Crystal & Symmetry & Functional & Pressure derivative of the band gap [meV/GPa] & Calculated derivative of the band gap with respect to ln V [eV] & Calculated hydrostatic deformation potential of the lowest direct gap (dE/d ln V) [eV] & Fractional change in magnetic moment per fractional change in volume & Hydrostatic bulk modulus [GPa] \\
\hline
NiPd3O6 & Cmmm & r2SCAN+U & 1.2 & -0.25 & -0.18 & 0.02 & 203 \\